DFT results

Calculations on the reaction O-H* + HfCp(NMe2)3 → O-Hf(C5H5)(NMe2)2* + HNMe2 (HfCp(NMe2)3 = (cyclopentadienyl)tris(dimethylamido)hafnium) at a full inhibitor layer of hexafluoroacetylacetone (enol) (bound by Hhfac + OH* → C5HO2F6* + H2O; 2.5 per nm²) on amorphous HfO$_{2}$ film surface with an areal OH density of 6.7/nm² (1.19 nm² cell, gas at 10 Pa) with transition-state theory on HSE06-D3(BJ)//r2SCAN+rVV10 (remark: not checked against measurements; from a constrained structure, not a true saddle; one patch of a glass that a learned potential made; with estimated vibrations) yield a log10 of the first-order rate constant for reaction of the adsorbed species, in s⁻¹, at 250 °C of -39.4.
Calculations on substitutional N at the Ti site 4.2 Å below the Al-terminated γ-TiAl(110) surface (indices of the four-atom cell, N relaxes off the site) with rev-vdW-DF2 yield a vertical position of N above the clean surface's outermost atoms of -2.77 Å, a Δr(N) relative to the lattice site of 1.92 Å, a d$_{min}$(N–Ti) of 1.99 Å, a d$_{min}$(N–Al) of 2.00 Å, a partial charge on N from Bader analysis of -2.02 e and a maximum host-atom displacement Δr$_{max}$ of 0.12 Å.
With HSE06 on r2SCAN geometries, we obtain for the 24 Zn atoms in amorphous InGaZnO$_{4}$ (a-InGaZnO$_{4}$) (defect-free, quenched sample 5) (remark: such values missed their lab check; a learned potential made the glass) a site-averaged absolute value of C_Q for ⁶⁷Zn (all Zn sites) of 19.9 MHz, an average absolute nuclear quadrupole coupling constant (C_Q) of ⁶⁷Zn for the 13 sites with 4-fold oxygen coordination of 21.7 MHz and an average absolute nuclear quadrupole coupling constant (C_Q) of ⁶⁷Zn for the 10 sites with 5-fold oxygen coordination of 17.9 MHz.
Calculations on a rutile (001) TiO$_{2}$/HfO$_{2}$ SL (7 and 1 cation planes in turn, stress-free, space group Pmna) with GGA-PBEsol (remark: not checked against measurements) yield a lowest Γ-point optical phonon frequency (48-atom cell, no LO-TO splitting) of 41 cm⁻¹ and a maximum optical phonon frequency at Γ (48-atom cell, LO–TO splitting neglected) of 803 cm⁻¹.
With r2SCAN+rVV10, we obtain for anatase TiO$_{2}$:Ba,F (1 Ba replacing Ti, 2 F replacing O, 8-formula-unit cell) (lowest arrangement found, stress-free, space group P-42m, the ideal anatase cell's axes a ≤ b) (remark: not checked against measurements) a lattice parameter a of 3.798 Å, a cell length b of 3.798 Å, a c lattice parameter of 10.672 Å and a cell volume divided by the number of formula units of 38.49 Å^3.
With r2SCAN+rVV10, we obtain for 1T-TiS$_{2}$ monolayer, free-standing, with one top-side S point vacancy and one W atom (where it lands from above) a net atomic charge of W from Bader analysis of 0.75 e, a Hirshfeld spin moment of W of 0.02 μ_B, a net spin moment of 1.98 μ_B, a shortest W–S distance d$_{min}$ of 2.20 Å and a shortest W–Ti distance d$_{min}$ of 2.49 Å.
With ωB97M(2)//PBE0-D3(BJ), we obtain for the gas-phase reaction TiCp2Cl2 + SiH4 → TiCp2HCl + SiH3Cl (remark: not checked against measurements) a reaction enthalpy at 298 K of 38.9 kJ/mol.
Calculations on the gas-phase dissociative electron attachment e⁻ + Ga(O2CH)3 → Ga(O2CH)2 + O2CH⁻ with ωB97M-V//ωB97X-D3(BJ) (remark: not checked against measurements) yield a thermodynamic threshold (T = 0 K) of 1.14 eV.